Calculated properties

francium lithium palladium fluoride (Fr2LiPd3F12) (R-3m) / r²SCAN / occupation n_4d per Pd atom: 7.9 / centroid of the occupied Pd 4d PDOS (E_VBM = 0): -3.24 eV / occupation n_2p per F atom: 5.6 / centroid of the occupied F 2p PDOS (E_VBM = 0): -4.13 eV
Sc3Mg3PtAu2 (P-62m) / r²SCAN / occupation n_3d per Sc atom: 1.9 / normalized first moment of the occupied Sc 3d projected density of states about E_F: -1.86 eV / occupation n_5d per Pt atom: 9.3 / normalized first moment of the occupied Pt 5d projected density of states about E_F: -3.72 eV / occupation n_5d per Au atom: 9.7 / normalized first moment of the occupied Au 5d projected density of states about E_F: -5.30 eV
Li3AuHg2In3 intermetallic (P-62m) / r²SCAN / ⟨V_Bader⟩(Li): 4.0 Å³ / ⟨V_Bader⟩(Au): 27.6 Å³ / ⟨V_Bader⟩(Hg): 33.0 Å³ / ⟨V_Bader⟩(In): 25.7 Å³
MgNbPt6 intermetallic (P4/mmm) / r²SCAN / Nb 4d projected DOS at the Fermi level (states/eV per Nb atom): 0.27 / Pt 5d projected DOS at the Fermi level (states/eV per Pt atom): 0.54
francium gadolinium tungsten oxide (FrGdW2O8) (C2/c) / r2SCAN+U / electron effective mass at 3° from the a axis: 2.1 m_e / electron effective mass at 3° from c*: 2.6 m_e
cesium yttrium neptunium selenide (Cs2Y2NpSe6) (C2/m) / r2SCAN+rVV10 / absolute local spin moment on Np including SOC: 2.89 μB
Mg7Zn5 intermetallic (C2/m) / r²SCAN / elastic stiffness constant C44: 17.8 GPa / elastic stiffness constant C55: 31.0 GPa / elastic stiffness constant C66: 34.0 GPa / elastic stiffness constant C15: 9.2 GPa / elastic stiffness constant C25: 5.2 GPa / elastic stiffness constant C35: -1.1 GPa
yttrium scandium selenide (YSc2Se3) (Immm) / r²SCAN / wavelength of the dip in R(λ): 410 nm / reflectivity at the dip: 6 %
Y2ScAg intermetallic (Imm2) / r²SCAN / elastic stiffness constant C11: 94.6 GPa / elastic stiffness constant C12: 34.5 GPa / elastic stiffness constant C13: 42.6 GPa / elastic stiffness constant C22: 99.2 GPa / elastic stiffness constant C23: 20.8 GPa / elastic stiffness constant C33: 98.8 GPa
Gd2YMg3Rh2Cu (Amm2) / r²SCAN / density of states at the Fermi level: 0.62 per eV per atom
calcium aluminum germanide (Ca3Al2Ge4) (C2/m) / r²SCAN / shear modulus: 38.1 GPa / tensile modulus: 93.5 GPa / Poisson's ratio (μ): 0.23 / density: 3.87 g cm⁻³ / modulus of hydrostatic compression: 55.8 GPa / Ranganathan–Ostoja-Starzewski anisotropy index: 0.64
C34H24F6MnN4O8 (P-1) / r2SCAN+rVV10 / nearest-neighbour bond length d(H–O): 0.98 Å / nearest-neighbour bond length d(H–C): 1.08 Å / nearest-neighbour bond length d(C–O): 1.26 Å / nearest-neighbour bond length d(C–F): 1.34 Å / nearest-neighbour bond length d(N–C): 1.34 Å / nearest-neighbour spacing d(C–C): 1.38 Å